Computed values

- Ni segregated at the Σ3 (112)[1-10] symmetric tilt grain boundary in fcc Rh, one solute atom per 0.71 nm²: r²SCAN (remark: only its sign was checked against measurements) Rice-Wang change in work of separation per solute atom, solute left in its as-cleaved position (negative if embrittling) -0.09 eV, change in work of separation per unit area (solute left in its as-cleaved position) -0.02 J/m^2
- amorphous indium gallium zinc oxide with an atomic ratio of In:Ga:Zn = 2:3:1, O atom (of those within 4 Å) whose 1s level changes most at an O vacancy holding one H (charge +1): LAK ΔSCF on r²SCAN geometries (remark: not checked against measurements; a learned potential made the glass; without the cell's charged background, about 0.2 eV higher per unit of positive charge; some sites include a lasting rearrangement of the glass) average O 1s chemical shift from the mean oxygen binding energy in the defect-free film (24 sites) 0.15 eV, shift in O 1s core-electron binding energy (ΔCEBE) from the O average of the film without defects, minimum of 24 sites -0.44 eV, highest O 1s core-level shift among 24 sites, relative to the mean O 1s binding energy of the defect-free film 0.88 eV, ΔBE(O 1s) vs. the defect-free film's O mean, avg. of the 3 sites bonded to 2 Ga + 1 Zn 0.26 eV, ΔBE(O 1s) vs. the defect-free film's O mean, avg. of the 3 sites bonded to 2 In + 1 Ga 0.08 eV, ΔBE(O 1s) vs. the defect-free film's O mean, avg. of the 3 sites bonded to 2 In + 2 Ga 0.05 eV
- diamond cubic Si [Fd-3m], gold–germanium complex (Au_Si–Ge_Si), charge +1, spin 1, about Cs symmetry, nucleus: Si with 4 Si at 2.35 to 2.36 Å, 5.87 Å from the atom with the most spin: r²SCAN on HSE06 geometries (remark: the ground state is unsure) ∫(ρ↑ − ρ↓) dV over the atom's Voronoi cell 0.026 electrons
- gas-phase ligand exchange Cu(hfac)(cod) + BH3 → CuH(cod) + BH2OC(CF3)(CHC(CF3)(O)), cod: 1,5-cyclooctadiene, hfac: hexafluoroacetylacetonate: ωB97X-D3(BJ) relative entropy ΔS of the singlet TS in step 2 of 2 at 298 K and 1 bar (separated reactants as zero) -141.4 J/(mol K), ZPE correction to the TS enthalpy relative to the isolated reactants (singlet surface, step 2 of 2) 4.3 kJ mol⁻¹
- reaction AlH3(N(CH3)3)* → AlH3* + N(CH3)3* on Al-terminated Al3Ti(110) precovered with 17.9 Ti per nm², 1.4 nm² cell: harmonic transition-state theory on RPBE//rev-vdW-DF2 (remark: the surface itself rearranges; the program warned about an electronic state; may be too fast, as any rise to the separated fragments isn't counted; further bonds break past the saddle) log10 of the reaction probability per incident gas molecule at 300 °C 0.0
- V_P near the interface of HfO2 with the In-terminated (001) face of InP, 2.0 Å into the InP from interface 2, the lower cation-terminated (001) face of InP against HfO2, at a site bonded to 4 In: r²SCAN (remark: one site in one model; a metastable level in HSE06; the same calculation in HSE06 missed its lab check) trap energy E_T − E_V for the +3/+2 transition, with respect to the InP valence band 0.28 eV
- aqueous-phase [Hf(C5H7NO4)(OH)2(H2O)2], distorted pentagonal bipyramidal, singlet, ligand bound by 1 amine N and 2 carboxyl O; ligand, in any protonation state: L-glutamate: B3LYP-D4/C-PCM with no outer waters O–H distance for the bond involving the most positive hydrogen atom 0.971 Å, zero-point vibrational energy 541.3 kJ mol⁻¹, coordination number of hafnium 7
- the reaction CH3CH2I* → CH2CH2I* + H* on Ru(0001) precovered with 2.9 PF3 per nm², 1.02 nm² cell: rev-vdW-DF2 (remark: this method missed its lab check on clean surfaces' barriers; the clean surface's value is doubtful) difference in gas-referenced transition-state energy between the covered and clean surfaces (covered − clean) 0.66 eV
- C-type Y2O3, fluorine–hafnium complex (F_O–Hf_Y), charge -2, spin 1, on the Y site with 6 O at a mean 2.28 Å, about C1 symmetry, nucleus: Y with 5 O at 2.26 to 2.34 Å and 1 F at 2.32 Å, 3.69 Å from the atom with the most spin: PBEsol on HSE06 geometries ∫(ρ↑ − ρ↓) dV over the atom's Voronoi cell 0.056 electrons
- In2O3 (bixbyite), (111) surface, no adsorbates, ligand transfer O* + COF2 → O-COF* + F*, which hands F to a top In atom (originally bonded to 5 O), 1.78 nm² cell: HSE06-D3(BJ)//r²SCAN+rVV10 (remark: not checked against measurements; a barrierless path may exist; a higher saddle may lie on the way; the saddle covers only a later part of the step) activation energy from the adsorbed state 0.10 eV, relative energy of the transition state, with the separated reactants as zero -1.32 eV
- Mn2/Ag(111), lowest form found, unreacted with the surface: PBEsol (remark: the same calculation in r2SCAN+rVV10 missed its lab check; a cluster changed between flat and heaped in this method; its magnetic state differs between methods) energy gain per atom on clustering of isolated adatoms (positive if clustering is favourable) 0.12 eV, adatom detachment energy (one atom, final state an isolated adatom) 0.23 eV, per-atom atomization energy of the supported cluster, to free atoms and the bare surface 2.42 eV
- the aqueous equilibrium [Cr(NO3)(H2O)5]²⁺ + NO3⁻ ⇌ [Cr(NO3)2(H2O)4]⁺ + H2O, ligand, in any protonation state: nitrate: ωB97M-V/C-PCM//B3LYP-D4 with no outer waters (remark: the same calculation in ωB97M-V/SMD missed its lab check) log K for binding at 25 °C 8.0
- amorphous GaZnO_x (Ga/Zn = 1/5), Zn atom (bonded to 4 O; 3.94 Å from the defect) at an O vacancy holding one H (charge +1; as H on metal; the missing O was bonded to 1 Ga and 3 Zn; nearest metals Ga at 1.7 Å, Zn at 2.0 Å, Zn at 2.3 Å, Zn at 2.4 Å and Zn at 3.4 Å): LAK on r²SCAN geometries (remark: such values missed their lab check; a learned potential made the glass) ⁶⁷Zn C_Q -19.5 MHz
- bare Ir(111), reaction Ti(NMe2)4 → Ti(NMe2)3* + NMe2* (dissociative adsorption), 1.02 nm² cell: r²SCAN+rVV10 (remark: this method missed its lab check on barriers; crowded by its periodic images; the saddle may be that of another motion) activation energy from the adsorbed state 0.77 eV, ΔE‡ measured from the infinitely separated reactants -2.88 eV, activation energy for the back reaction 0.58 eV, overall reaction barrier, maximum energy rise from any state to a subsequent state 0.77 eV
- acid ionization of [Hf(C2O4)2(H2O)4] to [Hf(C2O4)2(OH)(H2O)2]⁻ and H⁺ with loss of H2O in aqueous solution, ligand, in any protonation state: oxalate: ωB97M-V/SMD//B3LYP-D4 with 12 explicit outer waters (remark: this method missed its lab check; the method's mean absolute error on like measurements is 1.6 log units) pK_a at 25 °C 5.4, Δ_rG° at 25 °C 30.8 kJ mol⁻¹
- Ge [Fd-3m], Ge_i at the Lomer dislocation, Burgers vector 1/2⟨110⟩, line along ⟨110⟩, glide plane (001), core structure: 5/7 ring, one defect per 16.1 Å of line: HSE06 on r²SCAN geometries (remark: not checked against measurements; an electronic state is unsure; the crystal between the cell's cores is strongly sheared) thermodynamically stable defect charge state at the core, E_F at 12% of the band gap above the VBM 0.00 e, ground-state charge of the defect in bulk material away from the dislocation, Fermi level 12% of the gap above the valence band edge 2 e, (+2/0) transition level above the bulk valence band maximum for the defect in bulk material 0.34 eV
- monoclinic ZrO2, gallium–nitrogen complex (Ga_Zr–N_O), charge +3, spin 1/2, on the O site with 3 Zr at a mean 2.09 Å, about C1 symmetry, nucleus: O with 1 Ga at 1.91 Å and 3 Zr at 2.21 to 2.29 Å, 2.72 Å from the atom with the most spin: DD-PBE0 on HSE06 geometries ¹⁷O isotropic hyperfine coupling constant -2.21 MHz, axial component of the ¹⁷O hyperfine tensor, (A∥ − A_iso)/2 -2.40 MHz, ¹⁷O C_Q -2.17 MHz, ∫(ρ↑ − ρ↓) dV over the atom's Voronoi cell 0.013 electrons
- single Mn adatom on the Cu(110) surface: RPBE (remark: the same calculation in r2SCAN+rVV10 missed its lab check on barriers) lowest hopping diffusion barrier 0.141 eV, adatom migration barrier for hopping in the second most favourable direction 0.982 eV, energy barrier for the exchange mechanism with a surface atom 0.187 eV
- Mo [Im-3m], free-standing (111) nanofilm (thickness 1.18 nm), 13 atomic layers, with 5.8 N atoms/nm² adsorbed in an ordered layer on the top face: RPBE on rescaled r²SCAN geometries (remark: not checked against measurements) nitrogen adsorption energy ΔE_ads per adatom (referenced to ½ N2, negative if favorable, without zero-point correction) -1.19 eV
- the aqueous cleavage of the Si-C bond of SiF3-CH3 (a cluster model of a low-k organosilicate) by F⁻, 6 further explicit waters, etchant at 1 mol/L, associative path: ωB97M-V/SMD//B3LYP-D4 (remark: this method missed its lab check) gas-phase electronic contribution to the activation free energy at 25 °C 161.9 kJ mol⁻¹, continuum solvation contribution to ΔG‡ at 25 °C -38.6 kJ mol⁻¹, zero-point energy contribution to the Gibbs free energy of activation at 25 °C -7.5 kJ mol⁻¹, thermal enthalpy contribution to ΔG‡ at 25 °C -5.6 kJ mol⁻¹, activation entropy term −TΔS‡ at 25 °C 13.1 kJ mol⁻¹
- freestanding (011)-oriented HfO2 thin film 12 cation layers thick, cut from the ferroelectric orthorhombic Pca2_1 phase, polar axis c, 1×2 cell, with 1 × (O²⁻ added on the positive face and O²⁻ taken off on the negative face) per 74 Å² cell: one-shot HSE06 on r²SCAN+rVV10 orbitals and geometries (remark: not checked against measurements; the bare film is only metastable) ΔE per added surface charge pair vs. the bare slab (ΔE < 0 is favorable) -2.527 eV, ionisation energy change ΔIE from the bare film (bulk band-edge reference, two-face average) 0.02 eV
- quartz (SiO2) [P3221], gallium–copper complex (Ga_Si–Cu_i), in its lowest form at each charge: DD-r²SCAN (remark: not checked against measurements) relaxation volume in charge state +1 with the Fermi level at the valence band maximum 15.6 Å^3, relaxation volume ΔV_rel of the +1 charge state, Fermi energy at the conduction band edge 36.3 Å^3
- gas-phase protolysis Ni(CH2CHCH2)Cp + CH3CH2OH → Ni(CH2CHCH2)(CH3CH2O) + CpH: transition-state theory with Eckart tunneling on ωB97M-V//ωB97X-D3(BJ) (remark: this method missed its lab check on rates) log10 of the high-pressure-limit rate constant (cm³ molecule⁻¹ s⁻¹) at 100 °C -27.3, log10 of the high-pressure-limit rate constant (cm³ molecule⁻¹ s⁻¹) at 200 °C -24.2, log10 of the high-pressure-limit rate constant (cm³ molecule⁻¹ s⁻¹) at 300 °C -22.5, log10 of the high-pressure-limit rate constant (cm³ molecule⁻¹ s⁻¹) at 400 °C -21.3
- rutile GeO2, lithium incorporated on the germanium sublattice (Li_Ge): DD-RSH-CAM zero-phonon energy for electron capture at a centre of charge -2 2.50 eV, lattice reorganization energy λ (e⁻ capture, initial q = -2) 1.59 eV, mean phonon energy ħω for electron capture at q = -2 60 meV, lower bound on the Huang–Rhys factor S for electron capture in charge state -2 26.3, classical nonradiative multiphonon (NMP) barrier for electron capture in charge state -2 0.13 eV, free-to-bound emission peak (radiative electron capture, initial q = -2) 0.91 eV
- wurtzite AlN [P63mc], Y on Al's site next to a vacancy of N, charge -1, spin 1, about Cs symmetry, nucleus: N with 4 Al at 1.86 to 1.95 Å, 3.65 Å from the atom with the most spin, mean of 2 alike: HSE06 (remark: the ground state is unsure) principal component of A(¹⁴N) with the smallest absolute value 11.6 MHz, ¹⁴N principal hyperfine coupling constant (middle by magnitude) 11.7 MHz, largest-magnitude principal value of the ¹⁴N hyperfine tensor 15.4 MHz, part of the ¹⁴N hyperfine constant a_iso due to core-electron spin polarization -0.99 MHz
- fluorinated anatase TiO2(101), with 10.3 F per nm², reaction TiI* + 3 F* → Ti vacancy + TiF3I(g) at a top Ti atom (originally bonded to 4 O and 2 F), 1.16 nm² cell: r²SCAN+rVV10 (remark: not checked against measurements) energy change on desorption of the etch product 3.71 eV
- bare β-Ga2O3(010), surface Ga atom (bonded to 3 O, and to F of the adsorbate; 0.1 Å below the adsorbate-free surface's top heavy atom; one of 3 alike) beside intact adsorbed MoF6, coverage 0.73 per nm²: r²SCAN on r²SCAN+rVV10 geometries (remark: the surface is metastable, as it has a lower form; partly dissociated, with a bond stretched by over 18%; at best metastable, as a reacted form is lower; a bond of the surface opens) Bader effective charge of gallium in the ground state 1.91 e, Ga Bader charge (core-hole state, incl. hole charge) 2.32 e, initial-state Ga 2p3/2 CLS range over like atoms (max − min) 0.40 eV
- amorphous In-Zn oxide (In:Zn = 1:1), Zn atom (bonded to 4 O at 1.91 to 2.16 Å), defect-free, quenched sample 7: HSE06 on r²SCAN geometries (remark: such values missed their lab check; a learned potential made the glass) ⁶⁷Zn C_Q 25.3 MHz
- tetragonal MoSi2(110)/bcc Ta(110) coincidence interface with Mo substituting for Si, substituting on the most compressed Si site, one antisite atom per 1.06 nm², matched at 3:7 surface cells, rotated by 24.7°, Ta strained by 1.4% and -3.1%: r²SCAN (remark: not checked against measurements; an idealized interface, with no sites tried inside the Ta) E_seg vs. substitutional solute in bulk MoSi2 (E_seg < 0: segregation favored) -0.65 eV
- amorphous In-Ga-Zn oxide (In:Ga:Zn = 4:1:1), O atom (neighbours Ga at 1.90 Å (which has 5 O), Zn at 2.05 Å (4 O), Zn at 2.06 Å (4 O), In at 2.16 Å (7 O)), defect-free, quenched sample 6, 1 eV broadening, energy scale calibrated to ZnO's measured peak: r²SCAN with a full core hole (remark: not checked against measurements; a learned potential made the glass) σ_peak (O K-edge absorption, 1st of 5 peaks) 1.05 Mb, maximum cross-section σ_max of O K-edge absorption peak 2 of 5 0.94 Mb, oxygen K-edge X-ray absorption cross section at peak 3 of 5 0.74 Mb, absolute height of the 4th of 5 oxygen K-edge XAS peaks 0.58 Mb, absolute height of the 5th of 5 oxygen K-edge XAS peaks 0.42 Mb
- O3≡Si• dangling bond near the SiO2/Si0.75Ge0.25(110) interface, with the Si0.75Ge0.25 pseudomorphically strained to Si, 4.3 Å into the amorphous SiO2 from interface 2, total charge 0, reaction: Si-H + H2O → Si-OH + H2: RPBE (remark: one path at one site in one model; may include a change elsewhere in the stack; not checked against measurements) energy of the initial state with respect to a lone neutral passivated site and a free H2O molecule 1.11 eV, saddle-point energy measured from the neutral passivated site and a gas-phase H2O molecule at infinite separation 1.89 eV, final-state energy minus the summed energies of the separate neutral passivated site and gas-phase H2O molecule -0.07 eV
- gaseous WCpH2, name: (cyclopentadienyl)dihydridotungsten: G0W0@ωB97X-D3(BJ)//ωB97X-D3(BJ) (remark: not checked against measurements; a ground state's spin is unsure) ionization energy of occupied level 7, counted from the highest, degenerate levels grouped 10.3 eV, ionization energy of occupied level 8, counted from the highest, degenerate levels grouped 10.6 eV, ionization energy of occupied level 9, counted from the highest, degenerate levels grouped 10.8 eV, ionization energy of occupied level 10, counted from the highest, degenerate levels grouped 11.1 eV, ionization energy of occupied level 11, counted from the highest, degenerate levels grouped 14.0 eV, ionization energy of occupied level 12, counted from the highest, degenerate levels grouped 14.3 eV